First-principles data

r2SCAN meta-GGA predicts that beryllium substituting for magnesium (Be(Mg)) in B1 MgO (neutral, Be relaxed off the site) has an off-centre shift of beryllium relative to the lattice site of 0.56 Å.

r2SCAN meta-GGA predicts that beryllium substituting for aluminum (Be(Al)) in B3 AlSb (charge -1) has an off-centre shift of beryllium relative to the lattice site of 0.00 Å.

r2SCAN meta-GGA gives Be on Al's site in α-Al2O3 (space group R-3c) (charge -1, Be relaxed off the site) an off-centre shift of beryllium relative to the lattice site of 0.56 Å.